DFT-r2SCAN predicts that ScTiAu4Al2 (space group P4/mmm) has an unscreened Drude plasma frequency ħω_p of 4.76 eV, a minimum Drude plasma frequency over polarization directions of 4.52 eV, a lowest plasmon energy of 12.71 eV, a percentage of solar radiation absorbed by an opaque slab of 44 %, a visible transmittance T_vis at a film thickness of 10 nm of 26 % and a width of the hyperbolic region of 0.00 eV.
DFT-r2SCAN gives SrRh2Al2 (space group P4/nmm) an atomic volume of 19 Å³ per atom.
DFT-r2SCAN predicts that TiCuZn (space group P4/nmm) has an average Bader volume per Ti atom of 12.7 Å³, an average Bader volume per Cu atom of 15.4 Å³ and an average Bader volume per Zn atom of 13.4 Å³.
DFT-r2SCAN predicts that Mg2AgZn3 (space group Fmmm) has an electronic DOS at the Fermi energy of 0.24 per eV per atom.